Simulation summary

hydroxylated (1̄11) surface of monoclinic HfO₂ with terminal and bridging OH coverages of 2.3 and 2.3 nm⁻², respectively, MoCl5 adsorbed on a full inhibitor layer of (dimethylamino)trimethylsilane (bound by SiMe3(NMe2) + H* → SiC3H9* + C2H7N; 3.1 per nm²), 1.31 nm² supercell by rev-vdW-DF2//r2SCAN+rVV10 (remark: not checked against measurements) -> energy of molecular adsorption, with negative values meaning bound -0.38 eV